First-principles data

When a freestanding (001)-oriented monoclinic HfO2 (P21/c) thin film with a thickness of 6 cation layers (2×1 cell, bare, 1 La on Hf sites and 1 F on O sites per 53 Å² cell, dopants in the outermost cation layer) is calculated with r2SCAN+rVV10 (remark: not checked against measurements), the mean doping-induced bond-vector change in cation layer 1 from the dopant-side face is 0.33 Å, the mean doping-induced bond-vector change in cation layer 2 from the dopant-side face is 0.09 Å, the mean doping-induced bond-vector change in cation layer 3 from the dopant-side face is 0.03 Å, the mean doping-induced bond-vector change in cation layer 4 from the dopant-side face is 0.01 Å, the mean doping-induced bond-vector change in cation layer 5 from the dopant-side face is 0.01 Å and the mean doping-induced bond-vector change in cation layer 6 from the dopant-side face is 0.01 Å.